ordered Ta$_{0.5}$Nb$_{0.5}$Os$_4$ (C2), compare: mixture / RPBE / RPBE equilibrium volume 15.16 Å^3/atom / RPBE formation energy -0.116 eV per atom
V2As2O7 (I41md) / r2SCAN+U / largest altermagnetic splitting between spin-up and spin-down bands 0.02 eV / avg. altermagnetic splitting ΔE$_{avg}$ 0.007 eV / energy of the lowest non-altermagnetic order relative to the lowest altermagnetic order 2.2 meV per magnetic atom
S$_4$TiW (P$\bar{3}$m1) / r2SCAN+rVV10 / E$_f$ -1.18 eV per atom
In2W2O5 (P21/c) / r2SCAN / volume per atom 14.8 Å^3/atom
Fe2O3 (C2/m) / r2SCAN+U+rVV10 / compression modulus 104 GPa; vs lab value: Fe2O3 (hematite, R-3c): bulk modulus = 206.6 GPa (298 K, adiabatic)
PtAu2MoO6 (P2/c) / r2SCAN / mass per unit volume 8.77 g/cc / energy relative to competing phases 70 meV per atom / cohesion energy 4.49 eV per atom
GaO$_6$SbTi (P2$_1$/c) / r2SCAN+rVV10 / volume per atom 10.6 Å^3/atom
Ru$_3$Te$_5$ (Cmc2$_1$) / r2SCAN+rVV10 / total magnetic moment per atom 0.00 μB per atom
Cl$_3$O$_3$PSn (C2/m) / r2SCAN / mass per unit volume 2.92 g/cc / energy relative to competing phases 25 meV per atom / cohesion energy 4.06 eV per atom
Au3F8 (P21/c) / HSE06 / calculated minimum direct band gap 2.99 eV
F$_{10}$Fe$_3$Mn (C2/m) / r2SCAN+U / E$_f$ -2.65 eV per atom
Co$_2$MgO$_3$ (Cmmm) / HSE06 / total magnetic moment per atom 0.00 μB per atom
S$_3$VY (C2/m) / r2SCAN+rVV10 (remark: the magnetic order is undecided) / total magnetic moment per atom 0.40 μB per atom
Cu3RuO5 (P2/m) / r2SCAN / E$_f$ -0.83 eV per atom
Al3P3N8 (P4332) / r2SCAN / r2SCAN high-frequency relative permittivity 5.13
VGe2 (P6222) / r2SCAN / total magnetic moment per atom 0.14 μB per atom
AgPtAuO2 (P-3m1) / r2SCAN / E$_f$ -0.34 eV per atom
As$_4$Sn$_2$Ti (C2/m) / r2SCAN+rVV10 / E$_f$ -0.31 eV per atom
L12 AlFe$_3$ (Pm$\bar{3}$m), (2 2 1) facet / r2SCAN / workfunction 4.34 eV
Cs2Au2Hg (I4/mmm) / HSE06 / calculated E$_{gap}$ 0.93 eV
Cu3ZnO4 (P42/mmc) / r2SCAN / E$_f$ -0.95 eV per atom
Al$_3$Li$_3$MnO$_7$ (R3m) / r2SCAN+U / E$_f$ -2.84 eV per atom
Al$_2$CuO$_6$Sb (P1) / r2SCAN+rVV10 / volume per atom 10.1 Å^3/atom
La$_2$Ni$_5$Sc$_3$ (P6$_3$/mmc) / r2SCAN / maximum local magnetic moment 0.12 μB / saturation magnetic polarisation J$_s$ 0.01 T / spin polarization ratio at the Fermi energy (absolute value) 8 % / energy by which FM order is favored over the best competing order 6 meV per magnetic atom